orthorhombic cadmium indium selenide (Ama2, No. 40) by r²SCAN (remark: doubtful: it includes the strain energy of another functional's geometry) => total-energy difference E − E(ordered I-42m) 15.44 meV/atom
rock-salt aluminium nitride by PBEsol+D3(BJ) => computed band gap E_g 4.66 eV; vs expt.: AlN (wurtzite, P63mc): band gap 6.2 eV (300 K, direct)
rhombohedral Al2Ga2LuO12Sc3 (R3, No. 146), +1.2% uniaxial strain parallel to [0001] by PBE => volume per atom 10.8 Å^3/atom
tetragonal Ca2Fe2GeO7 (P-421m, No. 113) by PBE+U => maximum spin magnetic moment on a single atom 4.170 Bohr magnetons